formula  space group  system  method  remark  result
Y2InP  R-3m, #166  (11-20) face, t_film = 5.8 Å  r²SCAN+SOC  -  calculated bandgap 0.00 eV
CaPtGa  P-6m2, #187  neutral B interstitial, 36-atom simulation cell  r²SCAN+SOC  -  electronic density of states near the Fermi level (within about 0.4 eV) 0.507 states/eV per atom
NaHF2  Pnnm  (001) surface, 5.2 Å film  SCAN+rVV10  -  VBM depth below vacuum 8.23 eV
Sn7C  P-43m, #215  -  r²SCAN+rVV10  -  electronic density of states near the Fermi level (within about 0.4 eV) 0.325 states/eV per atom
Cu2ZnSnS4  I-4  Rh substituting for Zn, 1 in 4  HSE06  -  calculated largest energy gap near the Fermi level 0.265 eV; calculated energy gap between occupied and unoccupied states 0.000 eV
1T-VS2  P-3m1, #164  -  HSE06+D3(BJ)  -  electronic density of states near the Fermi level (within about 0.4 eV) 0.056 states/eV per atom; electron spin polarization in an energy window around EF 42.50 %; largest local spin magnetic moment μ_spin 1.137 μ_B
Sc4RhNi2  R-3m, #166  -  vdW-DF-cx  doubtful: it includes the strain energy of another functional's geometry  enthalpy of formation -0.55 eV atom⁻¹
CaIn5O8  F-43m, #216  Pb substitutional on In (4-fold site), on 1 of 20 sublattice sites  HSE06  -  electronic density of states near the Fermi level (within about 0.4 eV) 0.071 states/eV per atom
Ca2CdAsBi  Cmc2_1, #36  (100) face, t_film = 8.9 Å  r2SCAN  -  VBM depth below vacuum 3.78 eV
Hf3Pt2Se10  C2/m, #12  I substitutional on Se (site 5 of 5), doped with 10% iodine  r²SCAN+D3(BJ)  -  cell length a 13.70 Å; lattice constant b 3.772 Å; c 14.42 Å; mean dopant–neighbour distance over the 3 closest atoms 2.892 Å; lattice volume change on a per-atom basis 2.530 %
InAlSb2  R3m, #160  Ge substitutional on In, biaxial ε∥ = -1% in (0001) ({111} in cubic indices), 1/7 substitution  r²SCAN+rVV10  doubtful: it includes the strain energy of another functional's geometry  ΔE_sub 1.03 eV
Zr5Ti2N7  I4/mmm, #139  -  HSE06  -  K0 273 GPa
In5Al3Sb8  Cm, #8  neutral Sb monovacancy (site 5 of 8), 48-atom cell, chemical potentials of the pure elements  SevenNet-0+D3(BJ) (machine-learned potential)  -  E_form 1.39 eV
Sc3Se2S2  C2/m, #12  (110) face, t_film = 7.0 Å  WC  doubtful: it includes the strain energy of another functional's geometry  E_surf 0.90 J/m2
HfTaPt2Si2  Pmn2_1, #31  -  AM05  -  calculated bandgap 0.00 eV
Sc4SbTe3  I4/mmm, #139  (100) face, t_film = 14.5 Å  r2SCAN  -  average nearest-neighbor distance ⟨dNN⟩ 2.874 Å; slab thickness between the outermost nuclei 12.37 Å; minimum interatomic distance 2.773 Å